formula & symmetry & case & theory & remark & result \\
\hline
Ni2Ga2Al & P-3m1 & +1% biaxial strain in the (0001) plane & PET-OMAD-S (machine-learned potential) & - & strain energy per atom 2.287 meV/atom; average in-plane stress (tensile positive) 2.662 GPa \\
MgZnO2 & P-3m1 & +1% uniaxial strain along [0001], other dimensions held & rigid-ion Morse (force field) & - & strain energy per atom 0.949 meV/atom; σ (uniaxial, tension positive) 3.260 GPa \\
brookite (titania) & - & uniaxially strained by -1.6% along [001] & r²SCAN & - & strain energy per atom 1.883 meV/atom; σ (uniaxial, tension positive) -3.576 GPa \\
orthorhombic silicon disulfide & - & uniaxially strained by -3% along [100] & optPBE-vdW & - & strain energy per atom 0.575 meV/atom; σ (uniaxial, tension positive) -0.202 GPa \\
YCrF6 & R-3 & -3% biaxial strain in the (0001) plane & PET-OMat-S (machine-learned potential) & - & strain energy per atom 1.716 meV/atom; average in-plane stress (tensile positive) -0.440 GPa \\
RbCsHCl & R3m & +1.6% biaxial strain in (0001), no Poisson relaxation & LDA & - & strain energy per atom 1.635 meV/atom; average in-plane stress (tensile positive) 0.497 GPa \\
BaS₃ (barium trisulfide) & P4̄2₁m & +1.5% (001) biaxial strain & vdW-DF-C09 & - & strain energy per atom 2.990 meV/atom; average in-plane stress (tensile positive) 1.314 GPa \\
rock-salt tantalum monocarbide & - & uniaxially strained by +3% along [111] & GGA-PBEsol & doubtful & strain energy per atom 13.06 meV/atom \\
ordered Cd₀.₆Hg₀.₄Se & I4̄m2 & uniaxially strained by +1% along [100] & LDA & - & strain energy per atom 0.373 meV/atom; σ (uniaxial, tension positive) 0.440 GPa \\
SnSi₂Ge₃ & Cm & -2% (001) biaxial strain & r²SCAN & - & strain energy per atom 9.315 meV/atom; average in-plane stress (tensile positive) -3.250 GPa \\
ZrHf₂S₂Se₄ & C2/m & -3% (001) biaxial strain & rVV10 & - & strain energy per atom 11.60 meV/atom; average in-plane stress (tensile positive) -2.667 GPa \\
Pt₈Co & I4/mmm & +0.75% (001) biaxial strain & MEAM (force field) & - & strain energy per atom 1.179 meV/atom; average in-plane stress (tensile positive) 1.676 GPa \\
Hf5S3Se5Te2 & P3m1 & +4.5% biaxial strain in the (0001) plane, other dimensions held & rVV10 & - & strain energy per atom 37.22 meV/atom; average in-plane stress (tensile positive) 4.772 GPa \\
Mg₃HgSe₃Te & P3m1 & +1.2% (112̄0) biaxial strain & GGA-PBEsol & - & strain energy per atom 1.476 meV/atom; average in-plane stress (tensile positive) 0.709 GPa \\
AgYSe₂ & C2/m & +1% (010) biaxial strain & SevenNet-l3i5 (machine-learned potential) & - & strain energy per atom 1.148 meV/atom; average in-plane stress (tensile positive) 0.679 GPa \\
AgAcOSe & P4/nmm & +0.5% (110) biaxial strain & MACE-MPA-0+D3(BJ) (machine-learned potential) & - & strain energy per atom 0.458 meV/atom; average in-plane stress (tensile positive) 0.719 GPa \\